According to HSE06 ΔSCF on r2SCAN geometries, a Zn atom (neighbours O at 1.97, 1.97, 1.97 and 1.99 Å; nearest metal Ga at 2.95 Å; 2.4 Å from the defect) at interstitial H (charge +1; as a hydroxyl; nearest metals Ga at 2.3 Å, Zn at 2.4 Å, Zn at 2.6 Å, In at 2.8 Å and In at 2.8 Å) in amorphous InGaZnO4 (remark: not checked against measurements; a learned potential made the glass; includes a lasting rearrangement of the glass; without the cell's charged background, about 0.2 eV higher per unit of positive charge) has a core-level Zn 2p binding-energy shift (relative to its element's mean in the defect-free film) of -0.33 eV.